Simulation summary

When TeO$_{3}$ (R-3c, rhombohedral) is calculated with HSE03, the computed smallest direct gap is 2.715 eV.
When MgCu$_{2}$SnSe$_{4}$ (I-4, tetragonal) (applied [110]–[001] shear of +1.5%) is calculated with DFT (r2SCAN), the computed smallest direct gap is 0.253 eV.
When Ag2CaPbBr6 (R3) is calculated with PET-OMAD-S (machine-learned potential), the energy of formation is -1.09 eV/atom.
When Y$_{3}$Ru$_{2}$Au (P4/mmm, tetragonal) (uniaxial strain ε = -1.5% along [100]) is calculated with PET-OMAD-S (machine-learned potential), the lowest optical phonon at the zone centre (negative if imaginary) is 57.66 cm⁻¹.
We ran PET-OMAD-S+D3(BJ) (machine-learned potential) on YGa4N5 (I4/m) (remark: without LO-TO splitting) and found that its top optical phonon is 667 cm-1.
We ran DFT (r2SCAN) on NbTiC$_{2}$ (Pmmn, orthorhombic) and found that its energy of formation is -0.90 eV/atom.
We ran hybrid DFT (HSE06) on CaMg2NAs (P4/mmm) and found that its density is 3.463 g/cm³, its mean distance to the nearest neighbour is 2.344 Å, its lattice constant a is 4.234 Å, its lattice constant c is 4.751 Å and its mean distance from the As site to its 12 nearest neighbours is 3.119 Å.
When KLi5F6 (C2/m) is calculated with PET-MAD-S 1.6 (machine-learned potential), the highest zone-centre vibration of the computed cell is 594.3 cm⁻¹.
When AuScTe$_{2}$ (I-42d, tetragonal) is calculated with PET-MAD-S 1.6+D3(BJ) (machine-learned potential), the volume is 32.5 Å³/atom.
We ran hybrid DFT (HSE06) on NbMo$_{7}$ (P4/mmm, tetragonal) and found that its energy of formation is -0.05 eV/atom.
When Cs$_{3}$Au$_{2}$Br (Immm, orthorhombic) (pressurized to 4 GPa) is calculated with hybrid DFT (HSE06), the lowest optical phonon at the zone centre (negative if imaginary) is 14.12 cm⁻¹.
We ran DD-RSH-CAM on NaAgIn$_{2}$S$_{4}$ (I-4, tetragonal) and found that its computed band gap is 2.88 eV.